Calculated properties

bare monoclinic HfO2(-111), surface O atom (bonded to 2 Hf, and to Zr of the adsorbate; 0.1 Å above the adsorbate-free surface's top heavy atom) beside the adsorbed product of the step ZrCp(NMe2)3 → Zr(C5H5)(NMe2)2* + NMe2*, coverage 0.76 per nm² / r²SCAN ΔSCF on r²SCAN+rVV10 geometries (remark: its lab check passed, but had no case like this; the product may have lower forms) / O 1s binding energy (referenced to the vacuum level of the adsorbate-free surface, calibrated to one measured line): 535.34 eV / XPS chemical shift of O 1s from the substrate component: -0.14 eV / initial-state contribution to the O 1s core-level shift relative to the substrate peak: -0.07 eV / final-state component of the O 1s CLS (referenced to the substrate line): -0.07 eV